First-principles data

DD-RSH-CAM gives Sb on the In site (Sb_In) in ordered In₀.₂₅Al₀.₇₅P (space group P4̄3m, cubic) (alloy with an ordered atomic arrangement) an ε(2+/+) − Ev of 1.39 eV, an Ec − ε(2+/+) of 1.16 eV, an ε(+/0) − Ev of 1.79 eV, an Ec − ε(+/0) of 0.76 eV, an ε(0/−) − Ev of 2.39 eV and an Ec − ε(0/−) of 0.16 eV.
r2SCAN gives an O atom (bonded to 4 Zn; 3.88 Å from the defect) at interstitial H (charge +1; as a hydroxyl; nearest metals Zn at 2.4 Å, Zn at 2.6 Å, Zn at 3.1 Å, Ga at 3.1 Å and Zn at 3.1 Å) in a-GaZnO (Ga:Zn = 1:5) (remark: not checked against measurements; a learned potential made the glass; without the cell's charged background, about 0.2 eV higher per unit of positive charge; with the core hole its sign may differ) an O 1s BE shift (initial state only) vs. mean O BE of the defect-free film of 0.38 eV and a defect-induced initial-state shift in the O 1s binding energy of the same atom of 0.11 eV.
r2SCAN+rVV10 predicts that the reaction O-H* + AlEt3 → O-AlEt2* + C2H6 (first ligand exchange) on amorphous InGaZnO₄ with a surface OH density of 6.9 nm⁻² (simulation cell of area 1.16 nm²) (remark: one patch of a glass that a learned potential made) has a saddle-point distance R(H···C) of the bond formed in the reaction of 1.43 Å, a saddle-point distance R(Al···O) of the bond formed in the reaction of 2.81 Å, a saddle-point distance R(O···H) of the bond broken in the reaction of 1.21 Å, a saddle-point distance R(Al···C) of the bond broken in the reaction of 2.14 Å and a TS imaginary frequency (lower bound) of 921 cm^-1.
transition-state theory with Eckart tunneling on ωB97M-V//ωB97X-D3(BJ) gives the gas-phase ligand exchange Rh(C2H4)2(acac) + SiH3N(CH3)2 → Rh(N(CH3)2)(C2H4)2 + SiH3OC(CH3)(CHC(CH3)(O)) (acac: acetylacetonate) (remark: not checked against measurements; in ωB97M-V at 300 °C it's limited by the products' separation, so only an upper bound) a log10 k_HPL at 100 °C (k in cm³/molecule/s) of -30.9, a log10 k_HPL at 200 °C (k in cm³/molecule/s) of -26.1, a log10 k_HPL at 300 °C (k in cm³/molecule/s) of -23.1 and a log10 k_HPL at 400 °C (k in cm³/molecule/s) of -21.5.
r2SCAN gives interstitial B at the coincidence interface of tetragonal MoSi2(110) with β-Si3N4(0001) (one solute atom per 0.53 nm², matched at 3:1 surface cells, rotated by 29.9°, Si3N4 strained by 3.1% and 2.8%) (remark: not checked against measurements; an idealized interface, with no sites tried inside the Si3N4; the fracture surfaces are metastable; may not be fully relaxed) an EFS^seg, bulk MoSi₂ interstitial site to MoSi₂ fracture surface (negative if bound) of -1.28 eV.
PBEsol gives the band of the bend of OH bonded to Si (mixed with the motion of the slab's own bonds; the lower in wavenumber of 2 such; one mode per cell) at the reacting site before the step O-H* + SiCl4 → O-SiCl3* + HCl on amorphous SiO₂ with 4.1 OH/nm² (simulation cell of 1.5 nm²) (remark: not checked against measurements; one small patch, and a learned potential made the glass; less sure, as it couples to atoms that were held) an out-of-plane IR intensity per cell of 21 km/mol.
r2SCAN gives a Na–H defect pair (Na_Cu–Hᵢ) in cuprite (Cu₂O) (ground-state structure at each charge state q) (remark: not checked against measurements) a relaxation volume ΔV_rel of the 0 charge state of 8.9 Å³.
r2SCAN on r2SCAN+rVV10 geometries gives a surface N atom (bonded to 3 H and Al; donating an H bond to N, donating an H bond to O; 0.1 Å above the adsorbate-free surface's top heavy atom) beside reacted acetylacetone (enol) (split into C5H7O2 (with no bond to the surface) and H (on N)) on AlN(101̄0) with one NH₂ on each surface Al atom and one H on each surface N atom (surface coverage 1.08 nm⁻²) (remark: other products may be lower) a ground-state q_Bader(N) of -1.51 e and a net Bader charge of the core-ionized nitrogen atom, core-hole charge included of -1.45 e.
r2SCAN gives Cr substituting for Hf at the I2 intrinsic stacking fault on (0001) in Hf (space group P6₃/mmc, hexagonal) (remark: this method missed its lab check) a change in fault energy per 1% of sites, estimated for a dilute random solid solution of -8.4 mJ/m².
HSE06 on r2SCAN geometries gives α-Ga₂O₃ (R-3c) doped with Mo on 3.12% of the Ga sites (1.3×10²¹ cm⁻³) (neutral dopants in a periodic supercell, undoped r2SCAN lattice parameters, without SOC) (remark: not checked against measurements) a calculated Eg (undoped host) of 4.616 eV.
HSE06 predicts that interstitial C in BiSbTe3 (space group P2/m) (an ordered alloy) (remark: this charge state isn't settled) has a C–Sb nearest-neighbour bond length for charge +4 of 2.18 Å, a C–Te nearest-neighbour bond length for charge +3 of 2.07 Å and a C–Te nearest-neighbour bond length for charge -2 of 2.11 Å.
r2SCAN+rVV10 predicts that Ca-doped polar orthorhombic Hf₀.₅Zr₀.₅O₂ (Pca2₁) with Ca on 6.25% of cation sites and charge-compensating vacancies on 3.12% of O sites (uniform switching through the tetragonal structure, (111) film, ε_biax = -2%, one quasirandom Hf₁₅Zr₁₅Ca₂O₆₂ cell) (remark: not checked against measurements; the tetragonal structure is distorted; the reversed state isn't stable) has a barrier height to the tetragonal (t) phase of 19.1 meV per formula unit.
r2SCAN+rVV10//rev-vdW-DF2 predicts that the reaction MoCl4(g) + 1/2 H2(g) + NH3(g) → MoN(s) + 4 HCl(g) (remark: this method missed its lab check, putting depositions too far uphill) has a ΔE_rxn (electronic) of 0.65 eV, a free energy change of the reaction at 200 °C, 1 bar of each gas of -0.34 eV, a free energy change of the reaction at 300 °C, 1 bar of each gas of -0.49 eV and a free energy change of the reaction at 400 °C, 1 bar of each gas of -0.64 eV.
rev-vdW-DF2 predicts that CH₃CH(CH₃)NCHCHNC(CH₂)CH₃ on Al-terminated NiAl(100) has an adsorption zero-point energy difference, adsorbed minus free state of 0 eV, a net charge of the adsorbed species by Bader analysis of -3.11 e, a ΔΦ (after minus before adsorption) at one adsorbate per 1.49 nm² of -0.52 eV and a maximum harmonic vibrational wavenumber of the adsorbate of 3072 cm^-1.
rev-vdW-DF2 gives CH₃/Al-terminated Al₃Ti(110) with an F precoverage of 15.0 nm⁻² (A = 1.4 nm²) (remark: the surface itself rearranges; the layer rearranges into a lower form than its reference; may include a further rebuilding of the surface) a net charge of the adsorbed species by Bader analysis of -0.69 e, a work-function difference between the surface with and without the adsorbate of -0.01 eV and a maximum harmonic vibrational wavenumber of the adsorbate of 3034 cm^-1.
PBEsol gives an ordered alloy with manganese at a site fraction x = 1/16 on the ruthenium sublattice of Ru (space group P6₃/mmc, hexagonal) (neutral Ru₁₅Mn supercell, space group P6̄m2, uniaxial tension along [0001], all other stress components relaxed) a true stress at 1% elongation of 5.68 GPa, a true stress at 2.5% elongation of 13.7 GPa, a true stress at 5% elongation of 25.5 GPa, a true stress at 7.5% elongation of 35.3 GPa, a true stress at 8.8% elongation of 38.7 GPa and a true stress at 10% elongation of 41.1 GPa.
rev-vdW-DF2 gives Cr adatom on θ-TaN(0001) with 1 ML NH at the next N sites (remark: the same calculation in r2SCAN+rVV10 missed its lab check on barriers; an idealized termination) an adatom migration barrier for hopping in the most favorable direction of 1.285 eV.
HSE06-D3(BJ)//r2SCAN+rVV10 gives the reaction Ga(NH2)2* + F* + NH3(g) → Ga(NH2)3* + HF(g) at a top Ga atom (originally bonded to 3 F and 2 O) on fluorinated beta-Ga₂O₃(010), 11.6 F/nm² (cell area 1.37 nm²) (remark: not checked against measurements; a state may be metastable; the surface is metastable, as it has a lower form) an energy of reaction for ligand uptake of 0.43 eV.
DD-PBE0 on HSE06 geometries gives W on Hf's site next to a vacancy of O in monoclinic HfO2 (space group P21/c) (charge +2, spin 1, on the O site with 3 Hf at a mean 2.08 Å, about C1 symmetry, nucleus: O with 1 W at 2.02 Å and 3 Hf at 2.17 to 2.39 Å, 2.02 Å from the atom with the most spin) an isotropic ¹⁷O hyperfine constant A_iso of -1.29 MHz, an anisotropic ¹⁷O hyperfine coupling constant b (A∥ = a + 2b) of -3.69 MHz, an eQV_zz/h at the ¹⁷O nucleus of -2.30 MHz and a net spin within the atom's Voronoi cell of 0.092 electrons.
r2SCAN + T-matrix and Boltzmann transport gives Gd on C's site in 4H-SiC (space group P63mc) (4H polytype, quasi-cubic (k) C site, charge +2, 1 unpaired electron, Gd relaxed off the site, no free-carrier scattering, averaged over directions) (remark: this method missed its lab check on dopants that give free carriers; the defect's scattering is probably a little low; leaves out scattering by the defect's spin or reorientation; may not be converged in the phonon mesh; rough, as it's largely extrapolated to long waves) a lattice thermal conductivity at room temperature for a defect concentration of 1 × 10²¹ cm⁻³ of 23.0 W/m-K.
LAK on r2SCAN geometries predicts that a Ga atom (bonded to 4 O; 3.77 Å from the defect) at interstitial H (charge -1; as a hydroxyl; nearest metals Ga at 2.4 Å, Ga at 2.6 Å, Zn at 2.7 Å, Ga at 3.0 Å and Ga at 3.2 Å) in a-GaZnO (Ga:Zn = 5:1) (remark: such values missed their lab check; a learned potential made the glass; metals trap two of the electrons; includes a lasting rearrangement of the glass) has a ⁷¹Ga quadrupole coupling constant (C_Q) of 24.7 MHz.
PBEsol gives NaCl-type AlN with Dy substituting 25% of the cations (cell and ions relaxed to zero stress, single Al₃₆Dy₁₂N₄₈ SQS cell) (remark: not checked against measurements) a unit-cell dimension a of 4.336 Å.
r2SCAN on HSE06 geometries predicts that a Ga–Nb defect pair (Ga_Zr–Nb_Zr) in m-ZrO₂ (charge -1, spin 1/2, about C1 symmetry, nucleus: O with 1 Nb at 2.13 Å and 3 Zr at 2.16 to 2.28 Å, 2.13 Å from the atom with the most spin) has an eQV_zz/h at the ¹⁷O nucleus of 1.13 MHz and a net spin within the atom's Voronoi cell of 0.022 electrons.
r2SCAN ΔSCF on r2SCAN+rVV10 geometries predicts that a C atom (bonded to H, 2 C and Co; one of 5 alike) of intact adsorbed CoCp(CO)2 on bare (110) face of GaAs (surface coverage 0.74 nm⁻²) (remark: not checked against measurements; less sure, as electrons probably drifted into a level that the hole pulls down) has a core-level C 1s binding-energy shift (relative to C bonded to H, 2 C and Co in gaseous CoCp(CO)2) of -0.29 eV and a final-state (screening) part of the C 1s shift (relative to C bonded to H, 2 C and Co in gaseous CoCp(CO)2) of -1.56 eV.
r2SCAN+rVV10 on rescaled rev-vdW-DF2 geometries gives outward diffusion of O at the Al/Ru-terminated RuAl(110) surface (the most weakly bound atom of an adsorbed layer of 5.3 O atoms/nm² (4 per cell), with the others left on the surface, from its most stable site 2.15 to 4.3 Å deep to that up to 2.15 Å deep) (remark: not checked against measurements; the slab may have a lower magnetic state) a ZPE-uncorrected overall barrier of 1.24 eV.
harmonic transition-state theory on r2SCAN+rVV10//rev-vdW-DF2 predicts that the surface reaction HF(a) → F(a) + H(a) over Si-terminated Mo₃Si(110) precovered by F at 17.7 per nm² (A = 1.35 nm²) (remark: the same calculation in rev-vdW-DF2 missed its lab check on clean surfaces' barriers; the surface itself rearranges; the layer rearranges into a higher form than its reference, and a lower one may exist; the barrier may be too high, as the path starts above the reactants' lowest state) has a log10(k_rev/s⁻¹) at 300 °C, per site at unit coverages of -2.1.
LAK on r2SCAN geometries gives an H atom (of a hydroxyl; nearest O at 0.991 and 1.66 Å; its O has Zn at 1.98 Å (which has 3 O), In at 2.30 Å (6 O), Zn at 2.40 Å (5 O)) at interstitial H (charge -1; as a hydroxyl; nearest metals Zn at 2.3 Å, In at 2.5 Å, Zn at 2.5 Å, Zn at 2.7 Å and In at 3.0 Å) in a-InZnO (In:Zn = 1:1) (remark: such values missed their lab check, which had only other elements; a learned potential made the glass; it may ionize in a larger cell; metals trap two of the electrons, and in HSE06 such forms are almost never as stable as charge +1; includes a lasting rearrangement of the glass) a ²H quadrupolar coupling constant (C_Q) of 0.208 MHz and a quadrupolar asymmetry of 0.13.
r2SCAN+rVV10//rev-vdW-DF2 gives Si(CH₃)₃(OH) on W(110) (remark: the same calculation in rev-vdW-DF2 missed its lab check) an Ead (negative = bound) of -1.23 eV and an E_f (vs. CH₄(g), SiH₄(g), H₂O(g), H₂(g)) of -1.40 eV.
HSE06 gives As on the O site (As_O) in tetragonal perovskite BaTiO₃ (1b site, CN = 2 (Ti), d_avg = 2.05 Å) (remark: the perfect host is probably unstable at 0 K) an As–O nearest-neighbour bond length for charge +7 of 1.76 Å and an As displacement from the ideal lattice site, charge state +7 of 1.67 Å.
HSE06 gives C on N's site next to interstitial H in h-BN (space group P63/mmc) (at the measured lattice, charge -1, spin 1/2, about C3v symmetry, nucleus: B with 2 N at 1.45 Å and 1 C at 1.51 Å, 2.16 Å from the atom with the most spin, mean of 3 alike) (remark: this charge is never the stable one; in a test radical the isotropic part was over 25% off the all-electron value) an A(¹¹B) principal value (smallest in magnitude) of 0.44 MHz, a principal ¹¹B hyperfine coupling constant with the second-largest absolute value of -0.66 MHz, a ¹¹B principal hyperfine component Azz (largest in magnitude) of 15.2 MHz and a core polarisation term of the ¹¹B isotropic HFCC of -6.85 MHz.
PBEsol predicts that Cl diffusion in the Σ9 symmetric tilt grain boundary of fcc Rh with (114) boundary plane and [11̄0] tilt axis (remark: the same calculation in r2SCAN missed its lab check; may depend on the cell's width) has an energy barrier for Cl interstitial or interstitialcy migration along [221̄] of 2.55 eV.
r2SCAN gives La on the Zr site (La_Zr) in ZrSi₂ (space group Cmcm, orthorhombic) a Bader charge on La of 1.14 e, a local magnetic moment on La of 0 μB, an Ω_rel of 17.2 Å³, a d_min(La-Si) of 2.82 Å and a d_min(La-Zr) of 3.66 Å.